Computed values

Al_Ni substitution at the Σ3 (111)[1-10] STGB in CsCl-type NiAl, GB solute coverage = 1.76 atoms nm⁻² | PBEsol (remark: not checked against measurements) | E_seg (best site, relative to the matching site in bulk NiAl, negative if bound) -0.71 eV